r²SCAN on r²SCAN+rVV10 geometries run on Mo(110) (clean surface), reacted MoF6 (split into F4Mo (on Mo) and 2 × F (on Mo)), adsorbate coverage of 0.89 per nm² (remark: other products may be lower) finished: Φ_(surface+adsorbate) = 4.93 eV
r²SCAN on r²SCAN+rVV10 geometries run on clean (110)-oriented RuAl surface, intact adsorbed tBuNH2, adsorbate coverage of 1.00 per nm² finished: Φ_(surface+adsorbate) = 3.55 eV